| crystal | symmetry | system | method | remark | result |
|---|---|---|---|---|---|
| RhFeNi₂O₆ | R3 | neutral Fe-on-Rh antisite (Fe_Rh), 40-atom host supercell | hybrid DFT (HSE06) | - | calculated widest gap in the density of states around E_F 1.004 eV; calculated E_gap (HOMO-LUMO) 0.369 eV; total magnetization of the cell 33 Bohr magnetons; maximum spin magnetic moment on a single atom 4.135 Bohr magnetons |
| ReB2-type RuB₂(101̄0) slab | - | 5.0 Å slab | DFT (PBEsol) | doubtful | N(E) within ~0.2 eV of E_F 0.322 states/eV per atom |
| RbKN4 | C2/m | (010) surface, 6.7 Å film | DFT-LDA | doubtful: it includes the strain energy of another functional's geometry | surface formation energy 0.4 J/m² |
| MgIn₈ | I4/mmm | Sn at the Mg position (Sn_Mg), site fraction 1/4 | SOGGA | - | N(E) within ~0.4 eV of E_F 0.467 states/eV per atom |
| Ta₃VO₁₀ | P1 | - | vdW-DF | - | calculated energy band gap 2.0 eV |
| Ti₅VN₃ | Cmmm | C at the N position (C_N) (site 4 of 4), site fraction 1/12 | SOGGA11 | - | substitution energy E_sub 1.5 eV |
| ScPo(112̄0) slab | P6₃/mmc | 4.0 Å slab | r²SCAN+D3(BJ) | - | N(E) within ~0.2 eV of E_F 0.866 states/eV per atom |
| Pt₄SSe₅Te₂ | P1 | neutral Se interstitial (Seᵢ), vs. pure elements, 24 atoms/cell | MS-PBEl | doubtful: it includes the strain energy of another functional's geometry | formation enthalpy 1.9 eV |
| CoZnSnO₄ | Imma | neutral Zn-on-Co antisite (Zn_Co), 28-atom host supercell | PBEsol+DMFT | - | largest long-lived d-shell local moment in the paramagnetic state 2.865 Bohr magnetons; instantaneous d-shell moment (maximum over sites) 2.890 Bohr magnetons |
| MoPt₃Ni₃ | P6₃/m | - | DFT (PBEsol) | - | N(E) within ~0.4 eV of E_F 1.007 states/eV per atom; G_H 74.70 GPa; modulus of elasticity (Hill average) 204.9 GPa; stiffness matrix element C11 377.0 GPa; stiffness matrix element C12 224.9 GPa; stiffness matrix element C13 195.6 GPa |
| La₃InGe | Fmmm | - | MACE-MPA-0 (machine-learned potential) | - | lowest ω_opt(Γ) (< 0 if imaginary) 42.98 cm^-1 |
| Cu₂MoCl₆ | R3̄ | 2D sheet, 2-layer slab | DFT-LDA | - | N(E) within ~0.2 eV of E_F 0.503 states/eV per atom; spin polarisation near the Fermi level 99.99 %; maximum spin magnetic moment on a single atom 1.646 Bohr magnetons |